Calculations on Nb₂V₄Mo₃ intermetallic in C2/m with r2SCAN yield an electrons per atom (filled shells, Nb 4d) of 4.3, a band centre from the Fermi level (filled shells, Nb 4d) of -2.09 eV, an electrons per atom (filled shells, V 3d) of 3.9, a band centre from the Fermi level (filled shells, V 3d) of -1.43 eV, an electrons per atom (filled shells, Mo 4d) of 5.3 and a band centre from the Fermi level (filled shells, Mo 4d) of -2.19 eV.
Calculations on C₁₅H₁₉N in P1̄ with r²SCAN+rVV10 yield a volume of 8.2 Å³/atom.